Compound; System; Method; Force pulling the F back (at 5.41 fs) [eV/Å]; Force pulling the F back (at 11.08 fs) [eV/Å]; Force pulling the F back (at 16.33 fs) [eV/Å]; Force pulling the F back (at 23.67 fs) [eV/Å]; Force pulling the F back (at 32.08 fs) [eV/Å]; Force pulling the F back (at 39.88 fs) [eV/Å]
TiN(100) with each replaced N exchanged for 3 F, 1.4 per nm², starting from the bare surface; recoil ejection of F from the surface, kick along the outward normal to the F atom, which has 5 F-Ti bonds to the surface and lies 2.01 Å below the highest atom, 0.71 nm² cell at 0 K, one trajectory after a recoil of 9.946 eV; r²SCAN molecular dynamics; 1.73; 3.77; 4.17; 2.13; 1.57; 1.38